| Formula | Space group | System | Method | Result |
|---|---|---|---|---|
| cubic SrHfPb2O6 | No. 216 | fixed CaHfPb2O6 cell | HSE06+BSE | median optical excitation energy 6.720 eV |
| monoclinic SnGeO2 | No. 7 | -0.5% (010) biaxial strain | rev-vdW-DF2 | median optical excitation energy 4.662 eV; E_strained − E_unstrained 0.249 meV per atom; half-trace of the in-plane stress tensor (compression negative) -0.241 GPa |
| monoclinic CdNb2O6 | No. 12 | -3.6% (001) biaxial strain | LAK | median optical excitation energy 8.081 eV |
| foordite SnNb2O6 | - | - | r2SCAN+rVV10 | median optical excitation energy 5.839 eV |
| monoclinic SiSSe | No. 14 | uniaxial [001] strain of -1% | r2SCAN+D3(BJ) | median optical excitation energy 6.848 eV; E_strained − E_unstrained 0.418 meV per atom; σ (uniaxial, tension positive) -0.499 GPa |
| monoclinic TiZr2S5Se | No. 8 | - | rev-vdW-DF2 | median optical excitation energy 2.361 eV |
| trigonal CdO | No. 156 | - | LAK | median optical excitation energy 2.280 eV |
| orthorhombic MgPb3Se2Te2 | No. 35 | - | HSE06+BSE | median optical excitation energy 2.657 eV |
| orthorhombic Cu2ZnSiTe4 | No. 42 | - | r²SCAN | median optical excitation energy 3.747 eV |
| InAl2GaAs2Bi2 | Cm | on the lattice of InAl2GaAs2Sb2 | r²SCAN | median optical excitation energy 3.518 eV |
| tetragonal K2LiScBr6 | No. 124 | - | HSE | median optical excitation energy 9.434 eV |
| AgSbF4 | P4/mmm | - | HSE06+BSE | median optical excitation energy 6.762 eV |